HSE06 run on Al4 Ba2 Cu1 Ga3 [P-4m2, no. 115], neutral Ga vacancy (V_Ga) (4-fold site), 30-atom cell finished: near-Fermi-level density of states (DOS, window half-width ≈ 0.4 eV) = 0.330 states/eV per atom
PBEsol run on Ag5 Au2 Pd1 [Pbam, no. 55], neutral Au vacancy (V_Au), 32-atom cell finished: near-Fermi-level density of states (DOS, window half-width ≈ 0.4 eV) = 0.292 states/eV per atom
N12 run on ScNbPd6 [P4/mmm] finished: near-Fermi-level density of states (DOS, window half-width ≈ 0.4 eV) = 0.531 states/eV per atom
PBEsol run on C6 Sc8 Ti1 [P1, no. 1], middle pair finished: near-Fermi-level density of states (DOS, window half-width ≈ 0.4 eV) = 0.676 states/eV per atom, pair binding energy (negative = bound) = -0.070 eV
HSEsol run on Ge2 Hf3 [P4/mbm, no. 127], substitutional Re impurity at the Ge site (Re_Ge), 1 in 12 finished: near-Fermi-level density of states (DOS, window half-width ≈ 0.4 eV) = 0.471 states/eV per atom
HSE06 run on Ca1 Sc1 Sn6 [P4/mmm, no. 123], substitutional Sr impurity at the Ca site (Sr_Ca), 1 in 4 finished: near-Fermi-level density of states (DOS, window half-width ≈ 0.4 eV) = 0.390 states/eV per atom
HSE06 run on Au1 In2 Ni2 [P3m1, no. 156], neutral Au vacancy (V_Au) (11-fold site), 30-atom cell finished: near-Fermi-level density of states (DOS, window half-width ≈ 0.4 eV) = 0.417 states/eV per atom
r2SCAN+SOC run on Pd7InGe2 [Fmmm], Sb substituting for Ge, 1 in 6 finished: near-Fermi-level density of states (DOS, window half-width ≈ 0.4 eV) = 0.322 states/eV per atom
r2SCAN+rVV10 run on Fe1 Ga4 Sr1 [Pmma, no. 51], substitutional Al impurity at the Ga site (Al_Ga) (4-fold site), 1 in 16 finished: near-Fermi-level density of states (DOS, window half-width ≈ 0.4 eV) = 0.408 states/eV per atom, spin polarization near EF = -36.49 %, largest local magnetic moment (spin contribution) = 1.919 μB
r2SCAN run on Pd1 Se3 Sn1, isolated sheet (remark: doubtful: the average over energy may be far from the value at the Fermi level itself, and can even change the other way) finished: near-Fermi-level density of states (DOS, window half-width ≈ 0.4 eV) = 0.427 states/eV per atom
HSE06 run on Ir1 Sb2 Zr6 [P31m, no. 157], neutral Zr vacancy (V_Zr) (13-fold site), 27-atom cell finished: near-Fermi-level density of states (DOS, window half-width ≈ 0.4 eV) = 0.675 states/eV per atom
r2SCAN+SOC run on Ag1 La1 Mg2 [F-43m, no. 216] finished: near-Fermi-level density of states (DOS, window half-width ≈ 0.4 eV) = 0.572 states/eV per atom
vdW-DF3-opt2 run on Au2 Pb1 Y2 [P42/mnm, no. 136], substitutional Sb impurity at the Pb site (Sb_Pb), 1 in 8 finished: near-Fermi-level density of states (DOS, window half-width ≈ 0.4 eV) = 0.501 states/eV per atom
r2SCAN+SOC run on Pd3 S1 [Cmcm, no. 63], substitutional Te impurity at the S site (Te_S), 12.5% Te finished: near-Fermi-level density of states (DOS, window half-width ≈ 0.4 eV) = 0.498 states/eV per atom
HSE03 run on Co6 Ge6 Li1 [P-31m, no. 162], substitutional Ga impurity at the Ge site (Ga_Ge) (site 3 of 3), 1 in 18 finished: near-Fermi-level density of states (DOS, window half-width ≈ 0.4 eV) = 0.319 states/eV per atom
r2SCAN run on SrLaAuIn [F-43m], Ba substituting for La, 1 in 8 finished: near-Fermi-level density of states (DOS, window half-width ≈ 0.4 eV) = 0.643 states/eV per atom
vdW-DF3-opt1 run on C1 Hf4 N3 [C2/m, no. 12], neutral Hf vacancy (V_Hf) (site 4 of 4), 48-atom cell finished: near-Fermi-level density of states (DOS, window half-width ≈ 0.4 eV) = 0.237 states/eV per atom
PBEsol run on Cr1 Ga2 Ir1 [Fm-3m, no. 225], substitutional Si impurity at the Ga site (Si_Ga), 1 in 16 finished: near-Fermi-level density of states (DOS, window half-width ≈ 0.4 eV) = 0.718 states/eV per atom, spin polarization near EF = -38.44 %, total spin moment ms of the cell = 22.14 μB, largest local magnetic moment (spin contribution) = 2.672 μB
PBEsol run on Bi2 In1 Sr1 [P4/mmm, no. 123], neutral In self-interstitial (In_i), 32-atom cell finished: near-Fermi-level density of states (DOS, window half-width ≈ 0.4 eV) = 0.456 states/eV per atom
r2SCAN run on Al1 Mo6 Pt1 [P-4m2, no. 115], neutral Al on the Pt site (Al_Pt), 32-atom cell finished: near-Fermi-level density of states (DOS, window half-width ≈ 0.4 eV) = 0.651 states/eV per atom
PBEsol run on TlPdF3 [Pm-3m] finished: near-Fermi-level density of states (DOS, window half-width ≈ 0.4 eV) = 0.270 states/eV per atom
r2SCAN+D3(BJ) run on Hf3Zr2N5 [I4/mmm] finished: near-Fermi-level density of states (DOS, window half-width ≈ 0.4 eV) = 0.316 states/eV per atom
HISS run on Pt5 Se8 Te2 [P-3m1, no. 164], neutral Pt self-interstitial (Pt_i), 45-atom cell finished: near-Fermi-level density of states (DOS, window half-width ≈ 0.4 eV) = 0.170 states/eV per atom
PBEsol run on CaCu4Al7Pb [P1], far pair (remark: doubtful: the cells may differ in a second way, such as a distortion that only some of them made, so their differences needn't come from the stated change) finished: near-Fermi-level density of states (DOS, window half-width ≈ 0.4 eV) = 0.292 states/eV per atom
HSE06 run on As1 La1 Pt1 [P63/mmc, no. 194] finished: near-Fermi-level density of states (DOS, window half-width ≈ 0.4 eV) = 0.233 states/eV per atom
r2SCAN run on Mo1 Nb1 Ta6 [Cmmm, no. 65], substitutional Cr impurity at the Mo site (Cr_Mo), 1 in 4 finished: near-Fermi-level density of states (DOS, window half-width ≈ 0.4 eV) = 1.210 states/eV per atom
rMS-RPBEl run on Mo3 Ta5 [P4/mmm, no. 123], neutral Mo on the Ta site (Mo_Ta) (site 3 of 3), 32-atom cell finished: near-Fermi-level density of states (DOS, window half-width ≈ 0.4 eV) = 0.865 states/eV per atom
rMS-RPBEl run on Sc3 Se1 [Pnma, no. 62], substitutional La impurity at the Sc site (La_Sc) (14-fold site), 1 in 24 finished: near-Fermi-level density of states (DOS, window half-width ≈ 0.4 eV) = 0.974 states/eV per atom
HSE06 run on C1 Ge2 Si1 [Pm, no. 6] finished: near-Fermi-level density of states (DOS, window half-width ≈ 0.4 eV) = 0.041 states/eV per atom
r2SCAN+SOC run on Au5 Mg1 Pd2 [Pbam, no. 55] finished: near-Fermi-level density of states (DOS, window half-width ≈ 0.4 eV) = 0.271 states/eV per atom
AM05 run on Ni2 Pd1 Sc1 [P4/mmm, no. 123], neutral Pd vacancy (V_Pd), 32-atom cell finished: near-Fermi-level density of states (DOS, window half-width ≈ 0.4 eV) = 0.995 states/eV per atom, spin polarization near EF = -13.35 %, largest local magnetic moment (spin contribution) = 0.155 μB
v2-sregTM run on Co4 Pd1 Pt3 [P4/mmm, no. 123] finished: near-Fermi-level density of states (DOS, window half-width ≈ 0.4 eV) = 0.939 states/eV per atom, spin polarization near EF = -60.18 %, largest local magnetic moment (spin contribution) = 1.955 μB